DFT results

[DFT-PBEsol] Hf2MoTiO8 in P-42m (remark: doubtful): largest local spin magnetic moment μ_spin = 1.541 Bohr magnetons
[DFT-PBE] EuBaHfTiO6 in F-43m, No. 216, -2% (001) biaxial strain: largest local spin magnetic moment μ_spin = 6.567 Bohr magnetons, strain energy = 13.01 meV/atom, ⟨σ_∥⟩ (tension positive) = -7.771 GPa
[DFT-PBE] Na5CoSO2 in P4/mmm, No. 123, -1% (001) biaxial strain: largest local spin magnetic moment μ_spin = 1.759 Bohr magnetons, strain energy = 0.947 meV/atom, ⟨σ_∥⟩ (tension positive) = -0.718 GPa
[DFT (LDA)] A-gadolinium sesquioxide, +2.4% strain applied along the [0001] axis: largest local spin magnetic moment μ_spin = 6.878 Bohr magnetons